Computed values

1. Ca-Cu-Bi compound CaCuBi in P63/mmc, compare: mixture: PBEsol against the same mixture relaxed again PBEsol decomposition energy ΔE_decomp (compound minus competing-phase mixture) 44 meV atom⁻¹